Simulation summary

Compound; Space group; Case; Theory; Remark; Result
ordered Hf0.5Zr0.5O2; #7; V_{O}–Y_{Zr} pair, polar orthorhombic phase, Hf and Zr in alternate (001) planes, charge +1, on the O site with 2 Zr at 2.04 to 2.16 Å and 1 Hf at 2.13 Å, atom: Y with 7 O at 2.18 to 2.87 Å, part of the defect; HSE06 ΔSCF on r2SCAN geometries; such values missed their lab check, which had only other elements; core-level Y 3d binding-energy shift (relative to Y on Hf's site at charge -1) 0.92 eV
cubic Y2O3; Ia-3; vacancy of O next to a vacancy of Y, charge -1, on the Y site with 6 O at 2.25 to 2.33 Å, atom: Y with 5 O at 2.14 to 2.28 Å, 2.5 Å from the defect; PBEsol ΔSCF on r2SCAN geometries; such values missed their lab check, which had only other elements; "core-level Y 3d binding-energy shift (relative to the same site in the perfect crystal) 0.16 eV; core-level Y 3d binding-energy shift (relative to the mean over Y's sites in the perfect crystal) 0.13 eV"
amorphous Y2O3 on amorphous SiO2; -; "Y atom (bonded to 6 O at 2.13 to 2.67 Å; 0.5 Å into the amorphous Y2O3 from the interface) in a stack"; PBEsol ΔSCF on HSE06 geometries; "atoms' shifts narrowly missed their lab check; one small model of the interface"; "core-level Y 3d binding-energy shift (relative to the mean line inside the amorphous Y2O3) 0.89 eV; initial-state part of the Y 3d shift (relative to the mean line inside the amorphous Y2O3) 0.75 eV; final-state (screening) part of the Y 3d shift (relative to the mean line inside the amorphous Y2O3) 0.14 eV"